Simulation summary

Compound, Space group, Case, Functional, Remark, Result, observed
CsCl-type ruthenium monosilicide, -, -, PBEsol, -, ρ 8.70 g/cm³; energy above the convex hull of competing phases -78 meV/atom; density of states at the Fermi level 0.13 per eV per atom, "density 8.5 g/cm³ (β, B2)"
CaNdAlO₄ (calcium neodymium aluminum oxide), Cmmm, -, HSE06, 4f levels left out, calculated energy band gap 4.8 eV, -
Pa₂Ni₉P (protactinium nickel phosphide), Immm, compare: mixture, PBEsol against the same mixture relaxed again, -, ΔE vs. competing-phase mixture (PBEsol) -8 meV/atom, -
CoNi₃Pd₂ intermetallic, C2/m, -, r2SCAN, -, volume per atom 12 Å³/atom, -
Be₄TeO₇, F-43m, -, HSE06, -, calculated direct band gap 3.53 eV; calculated band gap with SOC 3.53 eV, -
Ba₂ZnGa intermetallic, P2₁/m, -, r2SCAN, the magnetic order is undecided, largest site-resolved magnetic moment 0.07 μB; magnetisation μ0M 0.05 T; magnitude of the spin polarisation P at the Fermi energy 22 %, -
LaFe₃Si₂ (lanthanum iron silicide), P6₃/mmc, point defect Hᵢ, r2SCAN, -, single-atom hydrogen binding energy in the host 0.38 eV; effective volume of one added hydrogen atom 1.4 Å³; change in total magnetic moment of the cell on adding one H atom 0.24 μB; decrease in total magnetic moment on adding one H atom -0.24 μB, -
TlFeB₂O₆, R-3, -, HSE06, -, largest site-resolved magnetic moment 4.11 μB; magnetisation μ0M 0.00 T; energy of the lowest non-ferromagnetic order relative to the ferromagnetic state -10 meV per magnetic atom, -
RhTaO₄ (rhodium tantalum oxide), Pbcn, -, HSEsol, -, formation energy -2.1 eV/atom, -
Zn₃FeTa₂N₆ (zinc iron tantalum nitride), P2₁, -, HSE06, -, calculated direct band gap 2.34 eV; calculated band gap with SOC 2.24 eV, -
Ni₉GeIr₄Te₂₅, P3, -, r2SCAN, -, formation energy -0.2 eV/atom, -
BaSb2Te4, Pnma, -, r2SCAN+rVV10, -, magnetization M 0.0 Bohr magnetons per atom, -
BiP7, P213, (110) surface, r2SCAN, -, surface energy γ 0.2 J m⁻², -
TlSc₃S₅ (thallium scandium sulfide), P2₁/m, (10-1) surface, the study of adsorption in HSE06+D4 (starting from r2SCAN's structures), -, ΔE_ads(CO) at the HSE06-D4 level -0.56 eV, -
cupric molybdate, Cmcm, -, HSE06, -, calculated direct band gap 3.34 eV, -
TaTi₂CN₂, Pmmn, -, r2SCAN, -, formation energy -1.5 eV/atom, -
Sc₂CuSr₂BaLiO₅Te₂, I-4m2, -, HSE06, -, calculated direct band gap 3.13 eV; calculated band gap with SOC 2.74 eV, -
GdYFe2O6, Pmc21, (100) surface, r2SCAN, -, surface energy γ 1.4 J m⁻², -
Pt₂Ag₃F (platinum silver fluoride), P-3m1, -, r2SCAN, -, magnetization M 0.0 Bohr magnetons per atom, -
Ca2BiSbO6, R3, (10-14) surface, r2SCAN, may be polar, surface energy γ 1.1 J m⁻², -
Hf2TeSe3, P-3m1, -, HSE06, -, calculated direct band gap 0.65 eV; calculated band gap with SOC 0.27 eV, -
Ca3Ga2Te2O12, I41/acd, -, r2SCAN, -, magnetization M 0.0 Bohr magnetons per atom, -
Eu₃Zn₂Sb₄ (europium zinc antimonide), C2/m, -, r2SCAN+rVV10, -, volume per atom 28 Å³/atom, -
MnSn5O12, Pmmm, (120) surface, r2SCAN+rVV10, -, surface energy γ 2.0 J m⁻², -
Cu₂KPS₄, I-42m, -, HSE06+D3, -, volume per atom 19 Å³/atom, -
sodium hexafluorobismuthate, R-3, -, HSEsol, -, calculated energy band gap 5.8 eV, -
Lu₆Os₆Ga₁₆Si (lutetium osmium gallium silicide), Fm-3m, -, MS2, -, formation energy -0.5 eV/atom, -
Hf₈In₄N₅ (hafnium indium nitride), P-3m1, (0001) surface, r2SCAN, -, surface energy γ 0.9 J m⁻², -
thorium diphosphate, P2₁, -, r2SCAN, -, magnetization M 0.0 Bohr magnetons per atom, -
TaHfZn₇O₄N₅, Cc, -, HSE06, -, calculated energy band gap 2.7 eV, -
PdAuPbP₂ (palladium gold lead phosphide), Cmcm, -, r2SCAN, -, magnetization M 0.0 Bohr magnetons per atom, -
V₁₆Zn₆GdNaO₄₈, C2, -, HSE06, -, calculated energy band gap 3.8 eV, -